DFT results

## O-precovered Ru(0001) (θ = 0.25 ML, hcp hollows, 2×2 structure), bis(ethylcyclopentadienyl)ruthenium adsorbed on a full inhibitor layer of aniline (bound by aniline → C6H6N* + ½ H2; 4.0 per nm²), A = 1.76 nm² per cell
transition-state theory on rev-vdW-DF2//r2SCAN+rVV10 results
remark: not checked against measurements; with estimated vibrations
log10 of the rate constant for non-dissociative desorption in s⁻¹ at 150 °C: 12.4

## pristine TiN(100), dicarbonyl(cyclopentadienyl)(ethyl)ruthenium adsorbed on a full inhibitor layer of aniline (bound by aniline → C6H6N* + ½ H2; 4.5 per nm²), A = 1.78 nm² per cell
transition-state theory on optB88-vdW//r2SCAN+rVV10 results
remark: not checked against measurements; with estimated vibrations
log10 of the rate constant for non-dissociative desorption in s⁻¹ at 150 °C: 12.1

## α-cristobalite SiO2(101) with 4.9 Cl per nm², (cyclopentadienyl)tris(dimethylamido)hafnium adsorbed, 1.63 nm² cell
transition-state theory on r2SCAN+rVV10 results
remark: not checked against measurements
log10 of the rate constant for non-dissociative desorption in s⁻¹ at 150 °C: 12.2

## bare copper(111), bis(acetylacetonato)dicarbonylruthenium adsorbed on a full inhibitor layer of aniline (bound by aniline → C6H6N* + ½ H2; 5.4 per nm²), A = 1.48 nm² per cell
transition-state theory on optB88-vdW//r2SCAN+rVV10 results
remark: not checked against measurements; with estimated vibrations
log10 of the rate constant for non-dissociative desorption in s⁻¹ at 150 °C: 11.6
log10 of the rate constant for non-dissociative desorption in s⁻¹ at 250 °C: 13.0

## bare tungsten(110), HfCl4 adsorbed on a full inhibitor layer of CF3C2H4SH (bound by CF3C2H4SH → C3H4SF3* + ½ H2; 6.1 per nm²), less one molecule per cell,, A = 1.48 nm² per cell
transition-state theory on optB88-vdW//r2SCAN+rVV10 results
remark: not checked against measurements; the reference layer relaxed to a lower form; with estimated vibrations
log10 of the rate constant for non-dissociative desorption in s⁻¹ at 150 °C: 11.7
log10 of the rate constant for non-dissociative desorption in s⁻¹ at 250 °C: 12.7

## amorphous HfO2 with 6.7 OH per nm², (cyclopentadienyl)tris(dimethylamido)hafnium adsorbed on a full inhibitor layer of 1,2,4-triazole (bound by triazole + OH* → C2H2N3* + H2O; 4.2 per nm²), 1.19 nm² cell
transition-state theory on ωB97M-V//r2SCAN+rVV10 results
remark: not checked against measurements; one patch of a glass that a learned potential made; with estimated vibrations
log10 of the rate constant for non-dissociative desorption in s⁻¹ at 150 °C: 11.5

## Si0.5Ge0.5(100)-2×1 surface with one hydrogen atom bonded to each end of every dimer, (tert-butyl)phosphine adsorbed, A = 1.22 nm² per cell
transition-state theory on optB88-vdW//r2SCAN+rVV10 results
remark: not checked against measurements; one random arrangement of the alloy
log10 of the rate constant for non-dissociative desorption in s⁻¹ at 150 °C: 11.9
log10 of the rate constant for non-dissociative desorption in s⁻¹ at 250 °C: 12.7

## Si(100)-(2×1), with one H on each dimer atom, carrying the product of Mo(cht)(CO)3 → Mo(cht)(CO)2* + CO, H2 adsorbed, A = 1.18 nm² per cell
transition-state theory on HSE06-D3(BJ)//r2SCAN+rVV10 results
remark: not checked against measurements
log10 of the rate constant for non-dissociative desorption in s⁻¹ at 150 °C: 12.4
log10 of the rate constant for non-dissociative desorption in s⁻¹ at 250 °C: 12.3
log10 of the rate constant for non-dissociative desorption in s⁻¹ at 350 °C: 12.3
log10 of the rate constant for non-dissociative desorption in s⁻¹ at 450 °C: 12.3